formula; space group; case; theory; remark; result
NbC; Fm-3m; dissolved Ir, rich limits set by the pure elements or spontaneous vacancies, ignoring other compounds; optB86b-vdW on r²SCAN geometries; "the same calculation in r2SCAN missed its lab check; this route is in doubt"; "equilibrium activation energy Q for diffusion via Nb vacancies in the Nb-rich limit, measured from its lowest-energy site 7.44 eV; Q (V_C mechanism, equilibrium, Nb-rich, from the most stable site) 3.91 eV; Q (V_Nb mechanism, equilibrium, C-rich, from the most stable site) 7.32 eV; equilibrium activation energy Q for diffusion via C vacancies in the C-rich limit, measured from its lowest-energy site 4.28 eV"
Nb2N; No. 162; titanium impurity atoms dissolved, chemical-potential range limited by precipitation of the pure elements or by vacancies forming spontaneously, without other compounds as competing phases; optB86b-vdW on r²SCAN geometries; the same calculation in r2SCAN missed its lab check; "equilibrium activation energy Q for diffusion via Nb vacancies in the Nb-rich limit, measured from its lowest-energy site 6.17 eV; Q (V_Nb mechanism, equilibrium, N-rich, from the most stable site) 4.59 eV"
NbSi2; No. 180; hafnium impurity atoms dissolved, chemical-potential range limited by precipitation of the pure elements or by vacancies forming spontaneously, without other compounds as competing phases; RPBE on r²SCAN geometries; "the same calculation in r2SCAN missed its lab check; this route is in doubt"; "equilibrium activation energy Q for diffusion via Nb vacancies in the Nb-rich limit, measured from its lowest-energy site 8.14 eV; Q (V_Nb mechanism, equilibrium, Si-rich, from the most stable site) 6.56 eV"
NbN; No. 187; sodium impurity atoms dissolved, chemical-potential range limited by precipitation of the pure elements or by vacancies forming spontaneously, without other compounds as competing phases; r²SCAN; "this method missed its lab check; a structure wasn't relaxed in its final electronic state; this route is in doubt"; "equilibrium activation energy Q for diffusion via Nb vacancies in the Nb-rich limit, measured from its lowest-energy site 5.74 eV; Q (V_Nb mechanism, equilibrium, N-rich, from the most stable site) 3.08 eV"